orthorhombic CaHfO3 (Pnma) | MPB, on r2SCAN with the gap of HSE06 | minimum waveguide pitch (two guides, λ = 532 nm) 1001 nm
Cs4HfO4 (P21/c) | MPB, on r2SCAN with the gap of HSE06 | minimum waveguide pitch (two guides, λ = 532 nm) 1346 nm